Computed values

formula; symmetry; case; theory; result
Mn4Pd9O26; C2/m; -; r²SCAN+U; "density ρ 6.48 g/cm³; formation energy with respect to competing phases 24 meV/atom"
BaAgZnP2; I-4m2; -; r2SCAN; heat of formation -0.58 eV/atom
RuLaSi; P4/nmm; -; r²SCAN+rVV10; net magnetic moment μ 0.00 μ_B/atom
MgF2 (magnesium fluoride); C2/m; -; HSE06; net magnetic moment μ 0.00 μ_B/atom
CrO (chromium(II) oxide); R-3m; -; HSE06; volume per atom 11.4 Å3/atom
Hf3Ca2SrN6; C2/m; -; r2SCAN; "density ρ 8.09 g/cm³; formation energy with respect to competing phases 21 meV/atom; cohesive energy 6.21 eV/atom"
KMnF4 (potassium tetrafluoromanganate(III)); C2/c; -; r2SCAN; heat of formation -2.98 eV/atom
LiN; Amm2; spin-restricted; r2SCAN; "density ρ 1.93 g/cm³; cohesive energy 3.56 eV/atom; N(EF) 0.19 per eV per atom"